| Formula | Symmetry | System | Theory | Remark | m_e* [mₑ] | experiment |
|---|---|---|---|---|---|---|
| trigonal Sc₂BiLaO₆ | P3̄m1 | - | vdW-DF2 | - | 0.54 | - |
| SnGeSiN4 | Pm | -3.6% biaxial strain in the (100) plane | PBEsol | - | 0.32 | - |
| monoclinic Ag₂CO₃ (silver carbonate) | P2₁/m | +1.2% shear strain between [100] and [010] | PBE+D3 | - | 0.74 | - |
| monoclinic ZnCaCl₄ | P2/m | - | LDA | - | 0.42 | - |
| tetragonal YNbO₄ (yttrium niobate) | P4̄m2 | - | LDA | doubtful | 0.58 | - |
| rhombohedral ordered Cs₀.₅Na₀.₅F | R3̄m | - | WC | - | 0.42 | - |
| InAlO3 | R-3c | - | PBE | - | 0.28 | - |
| monoclinic InP₂N₃ | Cm | - | PBE | - | 0.28 | - |
| beta-silicon nitride | - | -2% biaxial strain in the (10-10) plane | PBEsol | - | 0.68 | Si3N4 (amorphous): electron mass 0.5 m_e (film, approximate value) |
| trigonal AlScCu₂O₄ | P3̄m1 | - | PBEsol | - | 0.60 | - |
| rhombohedral InYN₂ | R3̄m | - | RPBE | - | 0.17 | - |
| cubic ordered CuI₀.₂₅Cl₀.₇₅ | P4̄3m | - | r²SCAN | - | 0.26 | - |
| hexagonal ordered Ge₀.₅Si₀.₅O₂ | P6₃ | - | WC | - | 0.56 | - |
| SnSi4C5 | R3m | - | PBE | - | 0.36 | - |
| orthorhombic Ge₂NBr | Pmn2₁ | - | rev-vdW-DF2 | - | 0.30 | - |
| orthorhombic ordered Sn₁.₅Ge₀.₅SiN₄ | Imm2 | +3.38% shear strain between [001] and [010] | LDA | - | 0.19 | - |
| tetragonal ordered Ga₀.₂₅Al₀.₇₅Sb | P4̄m2 | at 8 GPa | LDA | - | 0.29 | - |
| cubic CeOSe | F4̄3m | - | r²SCAN | doubtful | 3.73 | - |
| orthorhombic SrIn₂S₄ (strontium indium sulfide) | Cccm | +4.5% shear strain between [010] and [100] | PW91 | doubtful | 0.28 | - |
| tetragonal ordered Ba₁.₅Sr₀.₅ZrPbO₆ | I4mm | - | r²SCAN | - | 0.23 | - |
| rhombohedral InGaZnO₄ (IGZO) | R3m | +1.6% biaxial strain in the (0001) plane | PBE | - | 0.18 | unstrained InGaZnO4 (amorphous): electron mass 0.34 m_e |
| rock-salt gallium nitride | - | - | PW91 | - | 0.22 | GaN (wurtzite): electron mass 0.2 m_e (Gamma valley) |
| tetragonal Ti₃SrBa₂O₉ | P4mm | -2.4% biaxial strain in the (001) plane | PBEsol | - | 0.57 | - |
| rhombohedral Al₃Sc₄N₇ | R3̄m | -1% biaxial strain in the (0001) plane | r²SCAN | - | 0.37 | - |
| cubic SnS₂ (tin disulfide) | Fd3̄m | -0.8% uniaxial strain along [111] | PBE | - | 0.40 | - |
| cubic SnK₄S₄ | P4̄3m | - | LDA | - | 0.42 | - |
| hexagonal ZnPbSe₂ | P6̄m2 | - | r²SCAN+rVV10 | doubtful | 0.18 | - |
| rhombohedral ordered Ti₀.₅Zr₀.₅O₂ | R3̄m | - | PBEsol | - | 0.92 | - |
| tetragonal Sr₂AlNbO₆ (strontium aluminum niobate) | P4/mmm | -3% biaxial strain in the (100) plane | LDA | - | 0.38 | - |
| TaSbV2O10 | P4 | - | PBE | - | 1.27 | - |
| monoclinic NbTaLuLaO₈ | P2 | -2% biaxial strain in the (010) plane | PBEsol | - | 2.14 | - |
| ilmenite cadmium metastannate | R3̄ | -0.5% biaxial strain in the (0001) plane | PBEsol | - | 0.17 | - |